the reaction H2O* + F* → HF* + OH* on Mo(321) by rev-vdW-DF2 (remark: this method missed its lab check) => activation barrier from the separately adsorbed reactants 0.62 eV